Computed values

| formula | system | theory | remark | result |
|---|---|---|---|---|
| SiBrI2* → SiBrI* + I* on the Si-terminated Mo5Si3(110) surface | - | harmonic transition-state theory on r2SCAN+rVV10//rev-vdW-DF2 | the same calculation in rev-vdW-DF2 missed its lab check on barriers; the saddle is mainly another motion than the bond's breaking; further bonds break past the saddle | log10 of the forward rate constant in s⁻¹ (200 °C) 11.1; log10 of the forward rate constant in s⁻¹ (300 °C) 11.4; log10 of the forward rate constant in s⁻¹ (400 °C) 11.6; log10 of the backward rate constant in s⁻¹ (300 °C, per site at unit coverages) 1.1 |
| the reaction BH2N(C(CH3)(NCH3))(CH3)* → Me-amd* + BH2* on Ru(10-15) | Me-amd: N,N'-dimethylacetamidinate | harmonic transition-state theory on RPBE//rev-vdW-DF2 | a lower, chelated state may have been missed | log10 of the forward rate constant in s⁻¹ (200 °C) 9.6; log10 of the forward rate constant in s⁻¹ (300 °C) 10.3; log10 of the forward rate constant in s⁻¹ (400 °C) 10.9 |
| reaction NiCp(NO)* → Ni(cyclo[CCHCHCHCH])(NO)* + H* on Al/Ni-terminated NiAl(110) precovered with 12.8 Al per nm² | A = 0.94 nm² | harmonic transition-state theory on optB88-vdW//rev-vdW-DF2 | the same calculation in rev-vdW-DF2 missed its lab check on clean surfaces' barriers; the surface itself rearranges; the barrier may be too low, as DFT didn't follow the whole path; may be too fast, as any rise to the separated fragments isn't counted | log10 of the forward rate constant in s⁻¹ (200 °C) -4.6; log10 of the forward rate constant in s⁻¹ (300 °C) -1.6; log10 of the forward rate constant in s⁻¹ (400 °C) 0.5; log10 of the reaction probability per collision from the gas (300 °C) 0.0 |
| SiF4* → SiF3* + F* on Si-terminated ZrSi2(021) (c < a < b) | - | harmonic transition-state theory on RPBE//rev-vdW-DF2 | DFT didn't follow the whole path | log10 of the forward rate constant in s⁻¹ (200 °C) 5.4; log10 of the forward rate constant in s⁻¹ (300 °C) 6.5; log10 of the forward rate constant in s⁻¹ (400 °C) 7.2; log10 of the backward rate constant in s⁻¹ (300 °C, per site at unit coverages) 3.5; log10 of the reaction probability per collision from the gas (300 °C) -9.3 |
| reaction Rh(CH2CHCHCH2)(Cp)* → Rh(Cp)* + CH2CHCHCH2* on Rh(211) precovered with 7.9 NH per nm² | A = 1.78 nm² | harmonic transition-state theory on rev-vdW-DF2 | this method missed its lab check on clean surfaces' barriers; may be too fast, as any rise to the separated fragments isn't counted | log10 of the forward rate constant in s⁻¹ (200 °C) 5.9; log10 of the forward rate constant in s⁻¹ (300 °C) 7.0; log10 of the forward rate constant in s⁻¹ (400 °C) 7.7; log10 of the reaction probability per collision from the gas (300 °C, if the layer doesn't block it) -2.5 |
| surface reaction RuCl4* → RuCl3* + Cl* on the (110) face of CsCl-type RuSi with mixed Ru–Si termination and 16.5 preadsorbed Ru per nm² | A = 0.97 nm² | harmonic transition-state theory on RPBE//rev-vdW-DF2 | the program warned about an electronic state; an adsorbed state may be short-lived; it may split as it lands; may be too fast, as any rise to the separated fragments isn't counted | log10 of the forward rate constant in s⁻¹ (200 °C) 12.3; log10 of the forward rate constant in s⁻¹ (300 °C) 12.4; log10 of the forward rate constant in s⁻¹ (400 °C) 12.5 |
| decomposition of adsorbed CH3CCCHCCHCH to adsorbed CHCHCCHC and adsorbed CH3C on Co/Si-terminated CoSi2(110) | - | harmonic transition-state theory on RPBE//rev-vdW-DF2 | - | log10 of the forward rate constant in s⁻¹ (200 °C) -1.2; log10 of the forward rate constant in s⁻¹ (300 °C) 1.1; log10 of the forward rate constant in s⁻¹ (400 °C) 2.7; log10 of the backward rate constant in s⁻¹ (300 °C, per site at unit coverages) 2.2 |
| reaction ZrBr4* + AlH3* → AlH3Br* + ZrBr3* on Al-terminated D023-ZrAl3(110) | - | harmonic transition-state theory on r2SCAN+rVV10//rev-vdW-DF2 | the same calculation in rev-vdW-DF2 missed its lab check on barriers; the barrier may be too low, as DFT didn't follow the whole path; a much lower path may exist | log10 of the forward rate constant in s⁻¹ (200 °C, per site at unit coverages) -3.5; log10 of the forward rate constant in s⁻¹ (300 °C, per site at unit coverages) -0.6; log10 of the forward rate constant in s⁻¹ (400 °C, per site at unit coverages) 1.3; log10 of the backward rate constant in s⁻¹ (300 °C, per site at unit coverages) 5.5 |
| the reaction Ni(CH2CHCH2)2* → Ni(CH2CHCH2)* + CH2CHCH2* on Ni/Si-terminated NiSi(111) precovered with 2.6 Si per nm² | 1.16 nm² cell | harmonic transition-state theory on rev-vdW-DF2 | this method missed its lab check on clean surfaces' barriers; may be too fast, as any rise to the separated fragments isn't counted | log10 of the forward rate constant in s⁻¹ (200 °C) 9.3; log10 of the forward rate constant in s⁻¹ (300 °C) 9.9; log10 of the forward rate constant in s⁻¹ (400 °C) 10.4; log10 of the reaction probability per collision from the gas (300 °C) 0.0 |
| reaction IrO(EtCp)* → IrO* + (EtCp)* on Ir(111) | - | harmonic transition-state theory on RPBE//rev-vdW-DF2 | an adsorbate's ring lies on the surface, and has nearly left its metal; a much lower path may exist; DFT didn't follow the whole path | log10 of the forward rate constant in s⁻¹ (200 °C) -2.6; log10 of the forward rate constant in s⁻¹ (300 °C) 0.0; log10 of the forward rate constant in s⁻¹ (400 °C) 1.9 |
| reaction AlCpCl* → Al(Cp)* + Cl* on Al-terminated Ni2Al3(10-11) | - | harmonic transition-state theory on RPBE//rev-vdW-DF2 | the saddle has no imaginary mode on a rigid slab; the saddle is mainly another motion than the bond's breaking | log10 of the forward rate constant in s⁻¹ (200 °C) 13.0; log10 of the forward rate constant in s⁻¹ (300 °C) 13.1; log10 of the forward rate constant in s⁻¹ (400 °C) 13.1; log10 of the backward rate constant in s⁻¹ (300 °C, per site at unit coverages) 5.1 |
| reaction Ni(CH2CHCH2)(Cp)* → Ni(cyclo[CCHCHCHCH])(CH2CHCH2)* + H* on Ni-terminated δ-Ni2Si(100) (axes b < a < c) precovered with 7.6 H per nm² | A = 1.05 nm² | harmonic transition-state theory on optB88-vdW//rev-vdW-DF2 | the same calculation in rev-vdW-DF2 missed its lab check on clean surfaces' barriers; the layer rearranges into a higher form than its reference, and a lower one may exist; an adsorbate's ring lies on the surface, and has nearly left its metal; DFT didn't follow the whole path; may be too fast, as any rise to the separated fragments isn't counted | log10 of the forward rate constant in s⁻¹ (200 °C) 0.8; log10 of the forward rate constant in s⁻¹ (300 °C) 3.0; log10 of the forward rate constant in s⁻¹ (400 °C) 4.6 |
| H2* + Cl* → HCl* + H* on the mixed silicon–titanium-terminated (0001) surface of Ti5Si3 | - | harmonic transition-state theory on rev-vdW-DF2 | this method missed its lab check on barriers; the program warned about an electronic state; only an estimate, as no saddle converged | log10 of the forward rate constant in s⁻¹ (200 °C, per site at unit coverages) -3.3; log10 of the forward rate constant in s⁻¹ (300 °C, per site at unit coverages) -0.6; log10 of the forward rate constant in s⁻¹ (400 °C, per site at unit coverages) 1.4; log10 of the backward rate constant in s⁻¹ (300 °C, per site at unit coverages) 10.9 |
| the reaction Al(CH3CH(CH2)CH3)Cl2* → Al(CH3CH(CH2)CH3)Cl* + Cl* on Al/Cu-terminated η2-CuAl(001) (axes b < c < a) | - | harmonic transition-state theory on optB88-vdW//rev-vdW-DF2 | the same calculation in rev-vdW-DF2 missed its lab check on barriers | log10 of the forward rate constant in s⁻¹ (200 °C) 7.0; log10 of the forward rate constant in s⁻¹ (300 °C) 8.0; log10 of the forward rate constant in s⁻¹ (400 °C) 8.8; log10 of the backward rate constant in s⁻¹ (300 °C, per site at unit coverages) 9.2; log10 of the reaction probability per collision from the gas (300 °C) 0.0 |
| reaction Sc(MeCp)3* → Sc(MeCp)2* + (MeCp)* on Al/Sc-terminated Al3Sc(111) precovered with 3.4 C2H5 per nm² | A = 2.03 nm² | harmonic transition-state theory on RPBE//rev-vdW-DF2 | the surface itself rearranges; the layer rearranges into a higher form than its reference, and a lower one may exist; the barrier may be too high, as the path starts above the reactants' lowest state; only an estimate, as no saddle converged; may be too fast, as any rise to the separated fragments isn't counted; the reactant is unbound in this method, so this means little | log10 of the forward rate constant in s⁻¹ (200 °C) -8.7; log10 of the forward rate constant in s⁻¹ (300 °C) -5.0; log10 of the forward rate constant in s⁻¹ (400 °C) -2.4 |
| the reaction cyclo[CH(SiH3)CHCHCHCH]* → cyclo[CH(SiH2)CHCHCHCH]* + H* on Mo/Si-terminated tetragonal MoSi2(110) | - | harmonic transition-state theory on r2SCAN+rVV10//rev-vdW-DF2 | the same calculation in rev-vdW-DF2 missed its lab check on barriers; an earlier saddle may be higher | log10 of the forward rate constant in s⁻¹ (200 °C) 11.1; log10 of the forward rate constant in s⁻¹ (300 °C) 11.7; log10 of the forward rate constant in s⁻¹ (400 °C) 12.0; log10 of the backward rate constant in s⁻¹ (300 °C, per site at unit coverages) 10.5; log10 of the reaction probability per collision from the gas (300 °C) 0.0 |